Computed values

Within r²SCAN+rVV10, initially bare bixbyite-type Y₂O₃(111) after O → 2 Br exchange at 4.6 O sites per nm² (1.94 nm² supercell) (remark: a rebuilt layer, which a real surface needn't reach; from a provisional projection) is found to have a mean ICOHP per Br–Y bond, added Br with 3 Y neighbours of -2.32 eV and a mean ICOBI per Br–Y bond, added Br with 3 Y neighbors of 0.37.